Simulation summary

We ran LDA on r2SCAN+rVV10 geometries on the Mo(110)/wz-Al₀.₆₇Sc₀.₃₃N(0001)/Mo(110) heterostructure under short-circuit conditions (8 cation planes thick, ordered alloy with zigzag chains of the rarer cation, bcc Mo strained to fit the film, abrupt single-domain model, with Ru in place of the metal of the electrode's first plane at its top interface, polarized toward the top interface) (remark: not checked against measurements; an electrode reconstructed) and found that its n-type barrier-height shift at the top interface compared with the unmodified one is -0.08 eV.